DFT results

Calculations on SrPt4Bi12 [Im-3] with r²SCAN+rVV10 yield an EFG Vzz (Pt) of 1.05 ×10²¹ V/m² and an EFG asymmetry parameter η at the Pt site of 0.00.